Within r2SCAN, a Ga atom (bonded to 5 O; to 4 O without the defect; 3.47 Å from the defect) at an O vacancy (charge +2; the missing O was bonded to 3 Ga; nearest metals Ga at 1.8 Å, Ga at 2.1 Å, Ga at 2.8 Å, In at 3.1 Å and Ga at 3.5 Å) in indium gallium oxide (amorphous, 1 In per 2 Ga) (remark: such values missed their lab check; a learned potential made the glass) is found to have a ⁷¹Ga QCC (C_Q) of -22.0 MHz and an asymmetry parameter η of the electric field gradient tensor of 0.52. A Ga atom (with a share of the trapped electrons; neighbours O at 1.89, 1.94 and 2.00 Å; nearest metal Ga at 2.41 Å; 2.54 Å from the defect) at interstitial H (charge -1; as a hydroxyl; nearest metals Zn at 2.5 Å, Ga at 2.5 Å, Ga at 2.6 Å, Ga at 2.6 Å and Ga at 2.8 Å) in gallium zinc oxide (amorphous, 5 Ga per 1 Zn) was studied in r2SCAN (remark: such values missed their lab check; a learned potential made the glass; metals trap two of the electrons), where its ⁷¹Ga QCC (C_Q) equals -29.3 MHz and its asymmetry parameter η of the electric field gradient tensor equals 0.41. Within r2SCAN, a Ga atom (bonded to 4 O; to 5 O without the defect; 2.22 Å from the defect) at an O vacancy (charge +2; the missing O was bonded to 2 In and 2 Ga; nearest metals Ga at 1.7 Å, Ga at 2.2 Å, In at 2.5 Å, In at 2.9 Å and Ga at 3.1 Å) in amorphous In-Ga oxide (In:Ga = 1:5) (remark: such values missed their lab check; a learned potential made the glass; includes a lasting rearrangement of the glass) is found to have a ⁷¹Ga QCC (C_Q) of 16.6 MHz and an asymmetry parameter η of the electric field gradient tensor of 0.27. A Ga atom (bonded to 4 O; 3.06 Å from the defect) at an O vacancy (charge +2; the missing O was bonded to 3 Zn; nearest metals Zn at 1.8 Å, Zn at 1.9 Å, Ga at 3.0 Å, Ga at 3.1 Å and Ga at 3.2 Å) in gallium zinc oxide (amorphous, 1 Ga per 2 Zn) was studied in HSE06 on r²SCAN geometries (remark: such values missed their lab check; a learned potential made the glass; includes a lasting rearrangement of the glass), where its ⁷¹Ga QCC (C_Q) equals 12.0 MHz.